First-principles data

monoclinic BaCaTiSe$_4$ (barium calcium titanium selenide) [P2$_1$/m, no. 11] was studied in r²SCAN, where its conduction-band effective mass equals 1.33 m0.
rhombohedral In$_3$Al$_2$P$_5$ (indium aluminum phosphide) [R3m, no. 160] was studied in WC, where its conduction-band effective mass equals 0.11 m0.
Within WC, chalcopyrite magnesium germanium arsenide (pressurized to 1 GPa) is found to have a conduction-band effective mass of 0.06 m0.
tetragonal Ba$_2$CdO$_3$ (barium cadmium oxide) [I4/mmm, no. 139] (keeping the Sr$_2$CdO$_3$ lattice) was studied in GGA-PBEsol (remark: doubtful), where its conduction-band effective mass equals 0.59 m0.
monoclinic tetrafluorobenzene (C$_6$H$_2$F$_4$) [P2$_1$/c, no. 14] was studied in HSE06+D3(BJ), where its conduction-band effective mass equals 2.31 m0.
monoclinic Sr$_2$Ca$_4$SeTe$_5$ [C2/m, no. 12] (uniaxial [010] strain of +2%) was studied in r²SCAN (remark: doubtful), where its conduction-band effective mass equals 0.37 m0.
Within HISS, triclinic C$_6$H$_6$N$_4$O$_2$ [P$\bar{1}$, no. 2] (under biaxial strain of +1.5% in the (001) plane) (remark: doubtful) is found to have a conduction-band effective mass of 3.13 m0.
Within GGA-PBEsol, tetragonal LiNa$_2$AgO$_2$ (lithium sodium silver oxide) [I4/mmm, no. 139] is found to have a conduction-band effective mass of 1.06 m0.
Within r²SCAN, monoclinic Ag$_2$ZnSiO$_4$ [Pc, no. 7] ((001) plane strained biaxially by +1.6%, remaining dimensions unchanged) is found to have a conduction-band effective mass of 0.33 m0.
Within r2SCAN+D3(BJ), monoclinic K$_2$AgAuSe$_2$ (potassium silver gold selenide) [C2/m, no. 12] (keeping the K$_2$AgAuS$_2$ lattice) is found to have a conduction-band effective mass of 0.37 m0.
Within GGA-PBEsol, monoclinic In$_2$GaP$_2$As [Cm, no. 8] is found to have a conduction-band effective mass of 0.04 m0.
Within mBJ, tetragonal PbAl$_2$ZrO$_6$ (lead aluminum zirconium oxide) [P4/mmm, no. 123] (remark: doubtful) is found to have a conduction-band effective mass of 0.92 m0.
triclinic C$_{20}$H$_{17}$ClN$_2$O$_4$ [P1, no. 1] was studied in rVV10 (remark: doubtful), where its conduction-band effective mass equals 5.37 m0.
Within HSE, tetragonal LuScCu$_2$O$_2$Se$_2$ [P4mm, no. 99] (remark: doubtful) is found to have a conduction-band effective mass of 0.26 m0.
Within GGA-PBEsol, monoclinic Ba-Sc-Bi compound Ba$_3$Sc$_2$Bi$_4$ [C2/m, no. 12] ((100) plane strained biaxially by +1.5%, remaining dimensions unchanged) (remark: doubtful: the gap is so narrow that the bands may be inverted) is found to have a conduction-band effective mass of 0.71 m0.
Pb2AlNbO6 [Fm-3m] was studied in BEEF-vdW (remark: doubtful), where its conduction-band effective mass equals 0.69 m0.
monoclinic C$_3$H$_6$O [P2$_1$/c, no. 14] (pressurized to 3 GPa) was studied in rVV10 (remark: doubtful), where its conduction-band effective mass equals 2.89 m0.
Within r²SCAN, orthorhombic La$_4$PtO$_8$ (lanthanum platinum oxide) [Cmmm, no. 65] (remark: doubtful) is found to have a conduction-band effective mass of 1.60 m0.
triclinic KSeO$_4$ [P$\bar{1}$, no. 2] (+2.25% axial strain along [100] at fixed cross-section) was studied in GGA-PBEsol, where its conduction-band effective mass equals 1.43 m0.
Cu2HgSc2S5 [Cm] was studied in r²SCAN, where its conduction-band effective mass equals 0.54 m0.
triclinic SrAgAuSiTe$_3$Se [P1, no. 1] was studied in GGA-PBEsol (remark: doubtful), where its conduction-band effective mass equals 0.79 m0.
scheelite-type CaMoO4 [I41/a] (+1.6% biaxial strain in the (100) plane, other dimensions held) was studied in HSE, where its conduction-band effective mass equals 2.24 m0.
Within EV93, monoclinic Na$_3$Mn$_2$BiO$_6$ (sodium manganese bismuth oxide) [C2, no. 5] (under biaxial strain of +0.75% in the (001) plane) is found to have a conduction-band effective mass of 1.86 m0.
PbMoF6 [P312] was studied in r²SCAN (remark: doubtful), where its conduction-band effective mass equals 4.91 m0.
cubic tungsten trioxide (WO$_3$) [Pm$\bar{3}$m, no. 221] (pressurized to 10 GPa) was studied in MN12-SX (remark: doubtful), where its conduction-band effective mass equals 0.27 m0. In experiments on WO3 (P21/c) at ambient pressure, the electron mass is 0.9 m_e (298 K, approximate value).
monoclinic Mg$_2$Cd$_2$HgTe$_5$ (magnesium cadmium mercury telluride) [Cm, no. 8] (under biaxial strain of +1% in the (001) plane) was studied in LDA, where its conduction-band effective mass equals 0.08 m0.
tetragonal Zr$_2$Pd$_2$InP (zirconium palladium indium phosphide) [I$\bar{4}$2d, no. 122] was studied in mBEEF (remark: doubtful), where its conduction-band effective mass equals 0.57 m0.
Within r²SCAN, monoclinic Zn$_4$S$_2$SeTe [Pm, no. 6] is found to have a conduction-band effective mass of 0.18 m0.
Cs2InF5 [P4/mmm] was studied in r²SCAN, where its conduction-band effective mass equals 0.61 m0.
Within rev-vdW-DF2, monoclinic mercurous azide (HgN$_3$) [P2$_1$/c, no. 14] is found to have a conduction-band effective mass of 1.72 m0.
hexagonal RbPbGeO$_3$F [P$\bar{6}$m2, no. 187] was studied in r²SCAN, where its conduction-band effective mass equals 0.93 m0.
monoclinic C$_5$H$_5$BO$_4$ [P2$_1$/c, no. 14] (under biaxial strain of +2.4% in the (001) plane) was studied in rVV10, where its conduction-band effective mass equals 5.59 m0.